DFT results

crystal	space group	system	method	remark	result
gas-phase reaction SiMe4 + HF → SiMe3F + CH4	-	-	transition-state theory on ωB97M-V//PBE0-D3(BJ)	not checked against measurements; the barrier from the reactants' complex may be much higher	base-10 logarithm of the per-molecule reaction rate in s⁻¹ at 200 °C and p(co-reactant) = 100 Pa -12.6; base-10 logarithm of the per-molecule reaction rate in s⁻¹ at 300 °C and p(co-reactant) = 100 Pa -9.8; base-10 logarithm of the per-molecule reaction rate in s⁻¹ at 400 °C and p(co-reactant) = 100 Pa -7.9
gaseous Y(SH)3	-	name: tris(sulfanyl)yttrium	ωB97X-D3(BJ)	-	central atom–ligand distance d(Y–S) 2.533 Å; angle between two Y–S bonds 120 deg
tetragonal (P4mm) PbTiO3(001) sandwiched between short-circuited Pt(001) electrodes	-	17 cation planes thick, ending in TiO2, at -1% biaxial strain, fcc Pt strained to fit the film, abrupt single-domain model, planes counted from the interface that the polarization points away from	r2SCAN+rVV10	not checked against measurements	mean net Bader charge on the cations of cation layer 1 2.24 e; mean net Bader charge on the cations of cation layer 2 1.43 e; mean net Bader charge on the cations of cation layer 3 2.28 e; mean net Bader charge on the cations of cation layer 4 1.43 e; mean net Bader charge on the cations of cation layer 5 2.28 e; mean net Bader charge on the cations of cation layer 6 1.43 e
amorphous InGaZnO4 quenched at 3 K/ps	-	O atom (bonded to 2 In and 2 Zn at 2.09 to 2.13 Å), quenched, defect-free, sample ID 8	HSE06 on r2SCAN geometries	such values missed their lab check; a learned potential made the glass	¹⁷O QCC (C_Q) 3.90 MHz
Si substituting for Co at the coincidence interface of B20 CoSi(001) with two sheets of graphene	-	1 antisite per 0.77 nm² of interface, 4:15 coincidence of surface cells, twist angle 15°, in-plane strains of 0.8% and -3% in graphene	r2SCAN+rVV10	not checked against measurements; an idealized interface, with no sites tried inside the graphene; may not be fully relaxed; the host has moments that may be an artifact; the interface was relaxed in a higher electronic state	ΔE_seg^s, bulk CoSi substitutional site → CoSi fracture surface, antisite atom (negative if segregation is favored) -2.48 eV
non-crystalline In–Ga–Zn oxide with [In]:[Ga]:[Zn] = 1:1:4	-	Zn atom (bonded to 4 O; 3.82 Å from the defect) at an O vacancy holding two H (charge 0; as two H on metals; the missing O was bonded to 4 Zn; nearest metals Zn at 1.9 Å, Zn at 2.0 Å, Zn at 2.1 Å, Zn at 2.1 Å and Zn at 3.7 Å)	HSE06 on r2SCAN geometries	such values missed their lab check; a learned potential made the glass; includes a lasting rearrangement of the glass	⁶⁷Zn quadrupolar coupling constant C_Q 26.1 MHz
unsupported 8-cation-layer ZrO2 (011) slab cleaved from the monoclinic P21/c phase	-	F substituted for O at 2 F per O, 3 O replaced per 38 Å² on each face	r2SCAN+rVV10	not checked against measurements	surface stress along the 5.13 Å cell edge (tensile positive) 0.63 N/m; surface stress component perpendicular to the 5.13 Å axis (positive in tension) -0.86 N/m; magnitude of the shear component of the surface stress along the 5.13 Å axis 1.94 N/m
substitutional Cr–Te vacancy complex, with Cr at the Mo site, in freestanding monolayer 2H-MoTe2	-	-	rev-vdW-DF2	not checked against measurements	E_bind (neutral pair from neutral constituents, energy cost of separating the pair) 0.06 eV
(110)-oriented ZnF2 surface	-	reaction Zn* + F* + Si(CH3)3(OCH3)(g) → Zn(OCH3)* + SiF(CH3)3(g) at a top Zn atom (originally bonded to 5 F), periodic surface cell, 1.65 nm² in area	rev-vdW-DF2//r2SCAN+rVV10	not checked against measurements	reaction energy of the ligand's uptake -0.57 eV
Cu2O(100) model of the Cu native oxide, with 5.6 bridging OH sites per nm²	-	reaction O-H* + HfCl4 → O-HfCl3* + HCl at a full inhibitor layer of acetylacetone (enol) (bound by Hacac + OH* → C5H7O2* + H2O; 2.8 per nm²), 1.43 nm² of surface per supercell	optB88-vdW//r2SCAN+rVV10	not checked against measurements	ΔE_TS (vs. separated reactants) 0.65 eV; barrier height measured from the adsorbed state 1.10 eV; ΔE‡ shift of the TS level by the inhibitor (inhibited − uninhibited, best site on each) 1.33 eV; reaction energy before product desorption, relative to the separated reactants 0.51 eV; reaction energy from the separated reactants to the separated products 0.07 eV
the gas-phase dissociative ionization e⁻ + TiEtCl → TiEt + Cl⁺ + 2 e⁻	-	-	ωB97M-V//ωB97X-D3(BJ)	not checked against measurements	thermochemical onset at 0 K 18.05 eV
amorphous SiO2 surface bearing 4.1 OH groups per nm²	-	MoO2Cl2 adsorbed on a full inhibitor layer of dichlorodimethylsilane (bound by SiMe2Cl2 + H* → SiC2H6Cl* + HCl; 2.8 per nm²), less one molecule per cell,, 1.45 nm² of surface per supercell	optB88-vdW//r2SCAN+rVV10	not checked against measurements; one patch of a glass that a learned potential made; the slab has a lower form	non-dissociative adsorption energy (negative if bound) -0.76 eV
gas-phase ion-pair formation e⁻ + AlMeCl2 → AlMeCl⁺ + Cl⁻ + e⁻	-	-	ωB97M-V//ωB97X-D3(BJ)	not checked against measurements	thermochemical onset at 0 K 8.41 eV
Ni-site vacancy at the Ni/Si-terminated surface of the MnP-type NiSi(010) slab	-	without surface reconstruction	PBEsol + transition-state theory with r2SCAN vibrations	the same calculation in r2SCAN missed its lab check on pure metals' adatoms; its lowest form is Si vacancy plus Ni vacancy plus Si on Ni's site plus Ni adatom; a lower path may exist; a lower form of the defect may exist; this ideal face wouldn't be stable in equilibrium	log10 of the [100]-direction defect diffusion coefficient in cm²/s at 300 °C -6.2; log10 of the surface mass-transport diffusivity δD (cm³/s) at 100 °C along [100], stoichiometric crystal -20.4; log10 of the surface mass-transport diffusivity δD (cm³/s) at 300 °C along [100], stoichiometric crystal -16.3; log10 of the surface mass-transport diffusivity δD (cm³/s) at 400 °C along [100], stoichiometric crystal -15.1
Σ3 [1-10] asymmetric tilt grain boundary joining (552) and (112) grain faces in CsCl-type RuAl	-	-	r2SCAN meta-GGA	not checked against measurements	γ_GB 1.587 J/m2; V_xs/A 0.30 Å
WO(CH3)Cl3 adsorbed on W(110)	-	-	rev-vdW-DF2	some starts fell apart, so it may be short-lived	net atoms-in-molecules (AIM) charge of the adsorbate -1.75 e; work function change upon adsorption at one adsorbate per 1.14 nm² 0.08 eV; largest harmonic frequency of the adsorbed species 3045 1/cm
Al(CH3CH(CH2)CH3)F2 fragment on the aluminum-terminated Al3Ta(110) surface	-	-	detailed balance with unit sticking on r2SCAN+rVV10//rev-vdW-DF2	the same calculation in rev-vdW-DF2 missed its lab check on binding energies	log10 of the desorption rate constant in s⁻¹ at 200 °C -8.2; log10 of the desorption rate constant in s⁻¹ at 300 °C -3.6; log10 of the desorption rate constant in s⁻¹ at 400 °C -0.4
amorphous Si2N2O with 1.7 NH2, 3.4 OH and 3.4 NH per nm²	-	surface Si atom (bonded to 4 N; 2.6 Å below the surface's top heavy atom)	r2SCAN ΔSCF on r2SCAN+rVV10 geometries	its lab check passed, but had no case like this; one small patch, and a learned potential made the glass; the surface is metastable, as it has a lower form	Si 2p3/2 core ionization energy (vacuum-level reference, calibrated using one measured peak) 106.60 eV; E_B(Si 2p3/2) − E_B(substrate Si 2p3/2) -0.06 eV; ΔBE_initial(Si 2p3/2) vs. substrate peak 0.01 eV; final-state relaxation term in BE(Si 2p3/2) − BE(substrate Si 2p3/2) -0.07 eV
barium-doped TiO2 anatase (2 Ba in place of titanium and 2 vacant oxygen sites in 8 formula units)	-	lowest-energy configuration found, relaxed to zero stress, space group P-1, parent anatase axes with a ≤ b, single domain at 0 K and constant strain	DFT (PBEsol)	the same calculation in r2SCAN+rVV10 missed its lab check; the anatase cell is probably only metastable	smallest principal component of the static permittivity tensor 12.5; middle principal value of the diagonalised static permittivity tensor 17.8; max. principal static k-value 19.4
BN	F-43m	C on N's site next to a vacancy of B, in its lowest form at each charge	r2SCAN meta-GGA	not checked against measurements	(1-/2-) CTL above the VBM 2.21 eV; d(E_T − E_V)/dp, -1/-2 level 4 meV/GPa; pressure coefficient of the energy separation from the (-1/-2) level up to the CBM -1 meV/GPa
Al_N in the TiN(111)/m-HfO2(001)/TiN(111) stack	-	interface 1, electrode-side interfacial plane, coordination 6 Ti, 6.3×10^13 cm^-2	HSE06 hybrid DFT	one site in one model; the defect moves or rebonds away from this site	Bader effective charge of the Al atom (negative = electrons gained) 0.62 e
F at the Σ7 (321)[-111] symmetric tilt grain boundary in fcc Ir	-	one solute atom per 0.83 nm²	RPBE	only its sign in r2SCAN was checked against measurements	ΔW_sep per solute atom (Rice-Wang), as-cleaved solute site, negative for embrittlement -2.80 eV
hexagonal lanthanum oxide	P-3m1	point defect Pt_i	r2SCAN with HSE06 band edges	a lower state may be missing; spin-orbit coupling matters here, and is left out; less sure for a partly filled d or f shell; r2SCAN misplaces the host's 4f levels; the host's gap may be too narrow	(2+/0) CTL above the VBM 2.37 eV; (2+/0) CTL below the CBM 2.91 eV
breaking of the Si-Ge bond in a cluster model of SiGe, SiH(GeH3)(SiH3)-GeH3, on reaction with OH⁻ in the aqueous phase	-	1 M etchant, +3 explicit H2O, direct reaction, no adduct formed	ωB97M-V/SMD//B3LYP-D4	this method missed its lab check; ωB97M-V's barriers for Ge and SiGe are far above those from measured etch rates	Gibbs free energy barrier at 25 °C (largest rise from the reactants or any preceding minimum) 66.3 kJ/mol; log₁₀(k_TST/s⁻¹) per bond (25 °C, [etchant] = 1 M) 1.2; log_10 of the per-bond second-order Eyring rate constant (M⁻¹ s⁻¹) at 25 °C in the dilute limit 1.2
perovskite SrZrO3 with 6 Ba for Sr in 8 formula units	-	one quasi-random cell, stress-free	HSE06 on r2SCAN+rVV10 geometries	not checked against measurements	energy with respect to 0.25 SrZrO3 + 0.75 BaZrO3 in their perovskite phases 42.2 meV per formula unit
gaseous B2Br4	-	name: diboron tetrabromide	ωB97X-D3(BJ)	-	internuclear distance of the B–Br bond 1.895 Å; B–B separation 1.673 Å
non-crystalline Ga-Zn oxide of metal composition Ga:Zn = 1:2	-	Zn atom (neighbours O at 1.86, 1.96 and 2.13 Å; nearest metal Zn at 2.51 Å; 2.03 Å from the defect) with the most spin in its sphere at an O vacancy (charge +1; the missing O was bonded to 1 Ga and 3 Zn; nearest metals Zn at 2.0 Å, Zn at 2.1 Å, Zn at 2.3 Å, Zn at 3.0 Å and Ga at 3.0 Å)	LAK on r2SCAN geometries	a learned potential made the glass; this form is never the stable one in HSE06	integrated s spin density within the atom's PAW sphere 0.065 electrons; p-electron spin moment of the atom within its PAW sphere 0.066 electrons; d spin density integrated over the atom's PAW sphere -0.002 electrons
isolated neutral Zn–Lu atom pair	-	lowest electronic state found, relative to the separated-atom limit	scalar-relativistic ωB97M-V	not checked against measurements	pair potential V(r) at r = 0.35 Å 7567.7 eV; pair potential V(r) at r = 0.4 Å 5083.7 eV; pair potential V(r) at r = 0.45 Å 3540.7 eV; pair potential V(r) at r = 0.5 Å 2535.5 eV; pair potential V(r) at r = 0.6 Å 1360.4 eV; pair potential V(r) at r = 0.7 Å 741.2 eV
interstitial C near the interface of SiO2 with the polar 4H-SiC faces, (0001) and (000-1)	-	0.7 Å into the 4H-SiC from interface 2, the C face, (000-1), of 4H-SiC against SiO2, bonded to 1 C + 3 Si at charge +2, bonded to 1 C + 1 H + 2 Si at charge -2	HISS	one site in one model; one charge is only metastable; the defect moves or rebonds away from this site; its depth differs with its charge; the same calculation in HSE06 missed its lab check	ε(-1/-2) − E_VBM, 4H-SiC 4.22 eV
S vacancy in free-standing monolayer 2H-MoS2 under 4% biaxial tensile strain	-	-	HSE06 hybrid DFT	such sites, shapes and spins missed their lab check	spin magnetic moment per supercell, charge state 0 0.0 μ_B
a Ga dangling bond (backed by three N) with Si in place of the Ga near the interface of SiO2 on the polar faces of Al0.25Ga0.75N	-	0.6 Å into the Al0.25Ga0.75N from interface 1, the metal face, (0001), of Al0.25Ga0.75N against SiO2	r2SCAN meta-GGA	one site in one model; its depth differs with its charge; not checked against measurements	passivation reaction energy (negative if exothermic) exchanging atoms with Si and α-Ga (Fermi level at mid-gap of Al0.25Ga0.75N) -0.18 eV
isolated neutral Pd–Tl atom pair	-	most stable electronic state found	scalar-relativistic r2SCAN	-	HOMO energy at 1.5 Å -3.67 eV; HOMO energy at 1.6 Å -3.78 eV; HOMO energy at 1.8 Å -3.93 eV; HOMO energy at 2 Å -4.01 eV; HOMO energy at 2.2 Å -4.08 eV; HOMO energy at 2.4 Å -4.09 eV